Compound & Space group & Case & Theory & Remark & Result \\
\hline
NbBi2KO6 & C2/c, #15 & Rb at the K position, site fraction 1/4 & DFT-PBEsol & - & substitution energy 0.13 eV \\
ordered Hf$_{0.5}$Zr$_{0.5}$NbN$_2$ (11-20) surface & P3m1 & film thickness 6.1 Å & HSEsol & - & density of states within about 0.2 eV of the Fermi level 0.441 states/eV per atom \\
Hf$_2$ZrNi$_4$Ge$_2$Si$_2$ & Imm2 & - & DFT-r2SCAN & - & transverse speed of sound in a polycrystal 3.439 km/s; elastic Debye temperature 467.6 K \\
MoNi3 & P63/mmc & Re substituting for Mo, 1 in 6 & optPBE-vdW & doubtful: it includes the strain energy of another functional's geometry & substitution energy 0.51 eV \\
LiNbO3-type ZnSnO3 & R3c & Na substituting for Sn, 1 in 8 & r²SCAN+rVV10 & - & net spin moment of the cell 3 μB; largest spin moment on one atom 0.232 μB \\
H$_8$CdCuO$_4$Cl$_4$ & P-1 & neutral $\mathrm{Cd_{i}}$ defect, 36-atom simulation cell & vdW-DF-cx & - & net spin moment of the cell 0.000 μB; largest spin moment on one atom 0.000 μB \\
ScZr$_2$Zn$_3$ & P4/mmm & neutral $\mathrm{V_{Zn}}$ defect (next to 4 Sc and 4 Zr), 24-atom simulation cell & vdW-DF-cx & - & density of states within about 0.4 eV of the Fermi level 0.856 states/eV per atom \\
MnAt2 & C2/m & neutral Li interstitial, 36-atom cell, At-rich & optB88-vdW & doubtful: it includes the strain energy of another functional's geometry & formation energy -0.73 eV \\
ordered ZnSi$_{0.25}$Ge$_{0.75}$O$_3$ & Cm & - & DFT-r2SCAN & - & volume 13.0 Å³/atom \\
TbNi2P2 & I4/mmm & - & mBEEF & - & density of states within about 0.2 eV of the Fermi level 1.104 states/eV per atom; spin polarisation near the Fermi level -71.64 %; largest spin moment on one atom 5.711 μB \\
SrNiGe$_3$ & I4mm & $\mathrm{Fe_{Ni}}$ defect, site fraction 1/5 & DFT-PBEsol & - & substitution energy 0.73 eV \\
stannite Cu2CdSnSe4 & I-42m & Sc substituting for Cu, 1 in 10 & r²SCAN+D3(BJ)-ATM & doubtful: it includes the strain energy of another functional's geometry & substitution energy -1.57 eV \\
TiNi$_2$Al$_5$ & I4/mmm & - & MEAM (force field) & doubtful: it relaxed to a cell whose proportions differ from the given one's by over 8% & volume 14.2 Å³/atom \\
Sr2Pt4Zn3In & P-4m2 & Sn substituting for In, 1 in 4 & DFT-r2SCAN & - & lattice constant a 4.309 Å; lattice constant c 10.89 Å; mean distance from the doped site to its 4 nearest neighbours 2.632 Å; change in volume per atom 0.073 % \\
ScMoO$_2$ & R-3m & - & DFT-PBEsol & - & lowest optical phonon at the zone centre (negative if imaginary) 157.7 cm⁻¹ \\
double perovskite MgLa$_2$GeO$_6$ & - & $\mathrm{Ca_{La}}$ defect, site fraction 1/8 & DFT-HSE06 & - & calculated widest gap near the Fermi level 6.050 eV; calculated gap between filled and empty levels 0.000 eV; net spin moment of the cell 1 μB; largest spin moment on one atom 0.049 μB \\